Computed values

We ran r²SCAN on YAgAu3 (P21/m, #11) and found that its electrons per atom (filled shells, Y 4d) is 2.3, its band centre from the Fermi level (filled shells, Y 4d) is -3.05 eV, its electrons per atom (filled shells, Ag 4d) is 9.8, its band centre from the Fermi level (filled shells, Ag 4d) is -4.81 eV, its electrons per atom (filled shells, Au 5d) is 9.7 and its band centre from the Fermi level (filled shells, Au 5d) is -4.61 eV.
We ran r²SCAN on AgScTiS4 (Imma, #74) and found that its bulk modulus is 79 GPa.
We ran r²SCAN on CeVAsO (P4/nmm, #129) and found that its nearest neighbours (Ce–O) is 2.32 Å and its nearest neighbours (V–As) is 2.53 Å.
When SnP2O7 (P21/c, #14) is calculated with r²SCAN, the electrons per atom (filled shells, Sn 5s) is 0.6, the band centre from the valence band top (filled shells, Sn 5s) is -8.30 eV, the electrons per atom (filled shells, Sn 5p) is 0.9, the band centre from the valence band top (filled shells, Sn 5p) is -5.60 eV, the electrons per atom (filled shells, P 3p) is 1.1 and the band centre from the valence band top (filled shells, P 3p) is -5.25 eV.
When Li9CrN5 (P-1, #2) is calculated with r²SCAN, the energy of formation is -0.70 eV per atom.
We ran r²SCAN+rVV10 on YbAtF (P4/nmm, #129) and found that its volume is 25.3 Å³ per atom.
When cubic double perovskite Sr2YIrO6 is calculated with r²SCAN, the mean spins with what they induce (Ir) is 1.98 μB.
We ran r²SCAN on Cu2AsSe2S (Cmc21) and found that its reflectance (450 nm) is 32 %, its reflectance (550 nm) is 30 %, its reflectance (633 nm) is 22 % and its reflectance (650 nm) is 24 %.
We ran r²SCAN+rVV10 on C12H10N2O5Pb (Cc) and found that its energy of formation is -0.39 eV per atom.
When Y3Fe2Ir4 (P-1) is calculated with r²SCAN, the energy of formation is -0.71 eV per atom.
When CdZnTiO4 (Cmcm, #63) is calculated with r²SCAN, the energy above hull is 83 meV/atom, the cohesive energy is 4.86 eV/atom and the density is 5.35 g/cm³.
When Bi2MgHfO6 (R3, #146) is calculated with r²SCAN, the distance to the next valence band is 0.05 eV.
When FrHgBr2Cl (P4/mmm, #123) is calculated with r²SCAN+rVV10, the energy of formation is -1.26 eV per atom.
We ran r²SCAN on Sc4Mg5Ag2 (P2/m) and found that its electrons per atom (filled shells, Sc 3d) is 2.0, its band centre from the Fermi level (filled shells, Sc 3d) is -1.17 eV, its electrons per atom (filled shells, Ag 4d) is 9.7 and its band centre from the Fermi level (filled shells, Ag 4d) is -5.51 eV.
We ran r²SCAN on Cu5AgAu6 (Immm, #71) and found that its states at Fermi level with spin-orbit coupling is 0.30 per eV per atom.
We ran r²SCAN on Rh2VGe (Pmmn, #59) and found that its energy of formation is -0.48 eV per atom.
When Sr3CoFe2O9 (C2/m) is calculated with HSE06, the calculated band gap is 0.00 eV.
We ran r²SCAN on La2MgPd4Ga3 (P-4m2) and found that its interband ε2 (3 eV) is 7.0 and its interband ε2 (5 eV) is 5.8.
When SrCaNF (R3m) is calculated with GW (G0W0@r²SCAN), the calculated band gap is 3.22 eV.
We ran r²SCAN+rVV10 on C13H19AlCl2N2 (C2/c) and found that its distance to the next valence band is 0.00 eV.
When Ta14WRu (Cmmm) is calculated with r²SCAN, the bulk modulus is 216 GPa.
When Sc2MnFe3 (P63/mmc, #194) is calculated with r²SCAN, the absorption of a small sphere in water (400 to 700 nm) is 14 μm²/μm³ and the absorption of a small sphere in water (700 to 1350 nm) is 4.9 μm²/μm³.
We ran r²SCAN+rVV10 on Ge3Sb2O9 (P63/m, #176) and found that its quadrupole coupling size (Sb) is 528 MHz and its highest NQR line (Sb) is 159 MHz.
We ran r²SCAN on LaNi2 (P6/mmm, #191) and found that its log moment slope with log volume is 1.64 and its hydrostatic bulk modulus is 89.7 GPa.